Simulation summary

crystal & case & theory & remark & upper-bound log10 k(p→∞) at 200 °C, with k in s⁻¹ & upper-bound log10 k(p→∞) at 300 °C, with k in s⁻¹ & upper-bound log10 k(p→∞) at 400 °C, with k in s⁻¹ \\
\hline
gas-phase reaction Ir(C5Me5)(chd) → Ir(chd) + C5Me5 & chd: 1,3-cyclohexadiene & a collision-limit estimate on ωB97M(2)//PBE0-D3(BJ) & not checked against measurements & -40.1 & -29.3 & -21.7 \\
gas-phase reaction GaH2(hmds) → GaH2 + hmds & hmds: bis(trimethylsilyl)amido & a collision-limit estimate on ωB97M-V//PBE0-D3(BJ) & not checked against measurements & -25.1 & -17.4 & -12.0 \\
gas-phase reaction HfF3(OH) → HfF3 + OH & - & a collision-limit estimate on ωB97M-V//PBE0-D3(BJ) & not checked against measurements & -43.9 & -33.3 & -25.9 \\
gas-phase reaction YPhCl2 → YCl2 + Ph & - & a collision-limit estimate on r2SCAN-D4//PBE0-D3(BJ) & not checked against measurements & -16.2 & -10.1 & -5.9 \\